EAM (force field) run on Ni₂CuPtFe (No. 6) finished: B_0 = 155 GPa
LDA run on GaInZnMg₆ (No. 190) finished: V/N = 19.5 Å^3/atom